a mean-field microkinetic model on RPBE//rev-vdW-DF2 (worse than guessing on published processes) predicts that thermal (plasma-free) ALD of Ru on Ru(0001), RuOF4 + CH3OH chemistry (doses: 10 Pa for 2 s then 100 Pa for 10 s, with 5 s purges) (remark: this model missed its lab check; etching; that may be false, as this functional puts deposition too far uphill; etching may be this functional's error) has a net Ru growth per cycle at 400 °C of -1.6 atoms/nm².